First-principles data

## Zn₅MgO₆ (R3), neutral Zn-site vacancy (V_{Zn}) (site 3 of 3), 24-site supercell
GGA-PBEsol results
average outward relaxation of the first-neighbor shell around the defect: 0.287 Å
largest displacement of a host atom: 0.498 Å